Computed values

r²SCAN+rVV10 gives bcc W(110) with a β-WP2(010) overlayer, lattice match 4 a work of separation of 3.67 J/m², a shortest distance across of 2.36 Å and a contact potential of 0.0605 eV. r²SCAN+rVV10 with HSE06 band edges gives a tetragonal HfO2(101)/cubic InSb(110) junction a valence offset (film less substrate) of -4.20 eV and a conduction offset (film less substrate) of 2.02 eV. r²SCAN+rVV10 gives Fm-3m Pt(111) on Pna21 ZnSiN2(100) a shortest distance across of 2.07 Å and an interface dipole of 0.598 eV. r²SCAN+rVV10 gives bcc W(100) with a bcc Li(100) overlayer a work of separation of 2.33 J/m², a shortest distance across of 2.68 Å and a contact potential of -1.31 eV. r²SCAN+rVV10 predicts that tetragonal LaCuOSe(100) with a cubic CdS(110) overlayer, lattice match 2 has a work of separation of 0.634 J/m², a shortest distance across of 2.40 Å and an interface dipole of 1.02 eV. r2SCAN predicts that Au1 Ga1 Sr1 in Imm2 has a volume of 23.9 Å³ per atom. r²SCAN+rVV10 with HSE06 band edges predicts that C15 MgCu2(100) deposited on cubic Cu3TaSe4(100) (remark: this method failed a lab check: a barrier's change between two metals on one substrate) has an electron barrier of 0.743 eV and a hole barrier of 1.65 eV. r²SCAN+rVV10 with HSE06 band edges predicts that monoclinic CuAl(001) deposited on antifluorite Li2O(111) (remark: this method failed a lab check: a barrier's change between two metals on one substrate) has an electron barrier of 3.49 eV and a hole barrier of 3.18 eV.